DFT results

Cu [Fm-3m], B-P pair (interstitial B and P on Cu's site), 108-site supercell, 3.40 Å apart, sharing 3 host neighbours, B beside 6 Cu
functional: r²SCAN
remark: not checked against measurements; the lone B has another site of nearly the same energy
binding energy (positive if they attract): -0.108 eV

cubic molybdenum [Im-3m], H-N pair (interstitial H and interstitial N), supercell with 108 lattice sites
functional: PBEsol on rescaled r2SCAN geometries
remark: not checked against measurements; the interaction reaches far, so further shells and periodic images may matter
binding energy (of the most stable configuration found, positive if they attract): 0.099 eV